Q: What does r²SCAN ΔSCF on r²SCAN+rVV10 geometries give for an O atom (in C5MoO5; bonded to C; O-C 1.16 Å; one of 3 alike) of reacted Mo(CO)6 (split into C5MoO5 (on Pt) and CO (on Pt)) on adsorbate-free Pt (111) facet (coverage 0.94 per nm²) (remark: its lab check passed, but had no case like this; other products may be lower)?
A: The binding energy of the O 1s photoemission line (zero at the Fermi level, calibrated using one measured line) is 530.99 eV.

Q: What does r²SCAN ΔSCF on r²SCAN+rVV10 geometries give for a surface O atom (bonded to 4 La; 0.7 Å below the adsorbate-free surface's top heavy atom) beside intact adsorbed acetylacetone (enol) on bare hexagonal La2O3(0001) surface (coverage 0.83 per nm²) (remark: its lab check passed, but had no case like this; at best metastable, as a reacted form is lower; a little less sure, as it converged slowly)?
A: The O 1s BE (vs. E_vac of the adsorbate-free surface, one-point calibration to experiment) is 533.03 eV.

Q: What does HSE06 ΔSCF on r²SCAN+rVV10 geometries give for a surface O atom (bonded to H and 2 Al, and to In of the adsorbate; donating an H bond to O; level with the adsorbate-free surface's top heavy atom) beside intact adsorbed In(NMe2)3 on hydroxylated α-Al2O3(0001) surface with 15.3 bridging OH groups per nm² (coverage 0.73 per nm²) (remark: its lab check passed, but had no case like this)?
A: The O 1s BE (vs. E_vac of the adsorbate-free surface, one-point calibration to experiment) is 536.05 eV and the O 1s chemical shift referenced to the substrate's own O 1s line is 1.90 eV.

Task: estimate the PBEsol ΔSCF on r²SCAN+rVV10 geometries result for a surface O atom (bonded to 4 Mg, and to Mo of the adsorbate; 0.5 Å above the adsorbate-free surface's top heavy atom) beside intact adsorbed MoF6 on bare MgO(100) surface (coverage 0.71 per nm²) (remark: its lab check passed, but had no case like this; a bond of the surface opens; less sure, as electrons probably drifted into a level that the hole pulls down).
Answer: O 1s BE (vs. E_vac of the adsorbate-free surface, one-point calibration to experiment) 535.44 eV and O 1s chemical shift referenced to the substrate's own O 1s line 1.40 eV

Q: What does r²SCAN ΔSCF on r²SCAN+rVV10 geometries give for an O atom (in C4H13HfO4; bonded to H, C and Hf) of reacted Hf(OMe)4 (turned into C4H13HfO4 (with H from the slab, on O)) on amorphous SiO2 with 2.1 OSiMe3 and 2.1 OH per nm² (coverage 0.69 per nm²) (remark: its lab check passed, but had no case like this; one small patch, and a learned potential made the glass; the surface is metastable, as it has a lower form; other products may be lower)?
A: The O 1s BE (vs. E_vac of the adsorbate-free surface, one-point calibration to experiment) is 538.46 eV, the O 1s chemical shift referenced to the substrate's own O 1s line is 0.88 eV, the O 1s core-level shift excluding final-state screening, relative to the same line of the substrate is 0.59 eV and the final-state component of the O 1s CLS (referenced to the substrate line) is 0.29 eV.

Q: What does PBEsol ΔSCF on r²SCAN+rVV10 geometries give for an O atom (bonded to C; O-C 1.15 Å) of intact adsorbed Cr(CO)6 on hydroxylated monoclinic HfO2(-111) surface (2.3 terminal OH/nm², 2.3 bridging OH/nm²) (coverage 0.76 per nm²) (remark: its lab check passed, but had no case like this; a bond of the surface opens)?
A: The O 1s BE (vs. E_vac of the adsorbate-free surface, one-point calibration to experiment) is 537.99 eV and the O 1s chemical shift referenced to the substrate's own O 1s line is 2.64 eV.

Task: estimate the LAK ΔSCF on r²SCAN geometries result for an O atom (bonded to 2 W at 2.02 to 2.12 Å, 1 Zr at 2.17 Å and 1 La at 2.49 Å; bonded to the added La; 1.4 Å outside the electrode's outer plane that the polarization points towards) at La on Zr's site (2.7 Å into the orthorhombic Hf0.5Zr0.5O2 from the electrode's outer plane that the polarization points towards) in a stack of orthorhombic Hf0.5Zr0.5O2 MIM structure (W(001) electrodes, O excess of 6.0 atoms/nm²) (remark: atoms' shifts narrowly missed their lab check; one small model of the interface; the stack has a lower, rebuilt form; includes a wider rearrangement of the stack; the oxide's binding energies are probably too high).
Answer: O 1s CEBE (zero at EF, scale calibrated to one measured line) 530.42 eV

Q: What does r²SCAN ΔSCF on r²SCAN+rVV10 geometries give for a surface O atom (bonded to H and Zn, and to In of the adsorbate; donating an H bond to O; 0.5 Å above the adsorbate-free surface's top heavy atom) beside the adsorbed product of the step O-InMe(dmp)* + H2O → O-In(OH)(dmp)* + CH4 (earlier: InMe2(dmp) binds at O-H and loses Me as CH4; dmp = 3-dimethylaminopropyl) on (0001)-oriented wurtzite-phase ZnO, surface-hydroxylated to 5.6 bridging OH groups/nm² (coverage 0.92 per nm²) (remark: its lab check passed, but had no case like this; the slab has an unscreened polarization field; the slab's own field lowers the top's lines by roughly 0.2 eV against the substrate's; the product may have lower forms)?
A: The O 1s BE (vs. E_vac of the adsorbate-free surface, one-point calibration to experiment) is 534.06 eV, the O 1s chemical shift referenced to the substrate's own O 1s line is 0.79 eV and the O 1s core-level shift excluding final-state screening, relative to the same line of the substrate is -0.09 eV.

Task: estimate the r²SCAN ΔSCF result for an O atom (bonded to 1 Si at 1.61 Å and 1 Hf at 2.00 Å with an angle of 141°; bonded to the added Si; 4.1 Å into the monoclinic HfO2(010) from the electrode's outer plane) at Si on Hf's site (3.1 Å into the monoclinic HfO2(010) from the electrode's outer plane) in a stack of m-HfO2(010) with TiN(001) top and bottom electrodes (remark: atoms' shifts narrowly missed their lab check; one small model of the interface; the stack has a lower, rebuilt form; includes a wider rearrangement of the stack; the oxide's binding energies are probably too high).
Answer: O 1s CEBE (zero at EF, scale calibrated to one measured line) 532.13 eV

Task: estimate the PBEsol ΔSCF on r²SCAN+rVV10 geometries result for an O atom (bonded to P, and to Cu of the surface) of intact adsorbed POCl3 on adsorbate-free Cu (111) facet (coverage 1.14 per nm²) (remark: its lab check passed, but had no case like this; at best metastable, as a reacted form is lower).
Answer: binding energy of the O 1s photoemission line (zero at the Fermi level, calibrated using one measured line) 531.93 eV

Task: estimate the PBEsol ΔSCF on r²SCAN geometries result for an O atom (bonded to 2 Si at 1.62 to 1.65 Å with an angle of 127°; 2.8 Å from the defect's centre; 4.3 Å into the amorphous SiO2 from the electrode's outer plane) at N on O's site (1.9 Å into the amorphous SiO2 from the electrode's outer plane) in a stack of a-SiO2 between two TiN(001) contacts (1.7 extra O/nm²) (remark: atoms' shifts narrowly missed their lab check; one small model of the interface; the oxide's binding energies are probably too high).
Answer: O 1s CEBE (zero at EF, scale calibrated to one measured line) 532.44 eV

Task: estimate the PBEsol ΔSCF on r²SCAN+rVV10 geometries result for an O atom (bonded to H, and to 3 Co of the surface) of intact adsorbed OH on adsorbate-free Co (0001) facet (coverage 1.19 per nm²).
Answer: binding energy of the O 1s photoemission line (zero at the Fermi level, calibrated using one measured line) 531.81 eV

Task: estimate the PBEsol ΔSCF on r²SCAN+rVV10 geometries result for a surface O atom (bonded to H and Si, and to Al of the adsorbate; donating an H bond to N; 0.1 Å below the adsorbate-free surface's top heavy atom) beside intact adsorbed AlMe2(OiPr) on β-Si3N4(0001) termination carrying 6.0 OH + 6.0 NH per nm² (coverage 0.67 per nm²) (remark: its lab check passed, but had no case like this; the surface is metastable, as it has a lower form).
Answer: O 1s BE (vs. E_vac of the adsorbate-free surface, one-point calibration to experiment) 538.28 eV

Task: estimate the r²SCAN ΔSCF on r²SCAN+rVV10 geometries result for an O atom (in Cl3OW; bonded to W, and to Mo of the surface) of reacted WOCl4 (split into Cl3OW (on Mo) and Cl (on Mo)) on bare Mo(110) (coverage 0.89 per nm²) (remark: its lab check passed, but had no case like this; other products may be lower).
Answer: binding energy of the O 1s photoemission line (zero at the Fermi level, calibrated using one measured line) 530.18 eV

Task: estimate the HSE06 ΔSCF on r²SCAN+rVV10 geometries result for a surface O atom (bonded to 2 Ga, and to Ga of the adsorbate; 1.7 Å below the adsorbate-free surface's top heavy atom) beside the adsorbed product of the step O-H* + GaEt3 → O-GaEt2* + C2H6 on hydroxyl-covered β-Ga2O3(010) slab with 5.8 terminal and 5.8 bridging OH per nm² of surface (coverage 0.73 per nm²) (remark: its lab check passed, but had no case like this; the product may have lower forms).
Answer: O 1s BE (vs. E_vac of the adsorbate-free surface, one-point calibration to experiment) 535.93 eV and O 1s chemical shift referenced to the substrate's own O 1s line 0.17 eV

Task: estimate the HSE06 ΔSCF on r²SCAN+rVV10 geometries result for a surface O atom (bonded to 2 Ta, and to Ti of the adsorbate; 3.2 Å below the adsorbate-free surface's top heavy atom) beside the adsorbed product of the step O-H* + O-Ti(NMe2)3* → (O)2Ti(NMe2)2* + HNMe2 (earlier: Ti(NMe2)4 binds at O-H and loses NMe2 as HNMe2) on a-Ta2O5 (4.7 OH/nm²) (coverage 0.79 per nm²) (remark: its lab check passed, but had no case like this; one small patch, and a learned potential made the glass; the surface is metastable, as it has a lower form; the product may have lower forms).
Answer: O 1s BE (vs. E_vac of the adsorbate-free surface, one-point calibration to experiment) 535.23 eV and O 1s chemical shift referenced to the substrate's own O 1s line -0.08 eV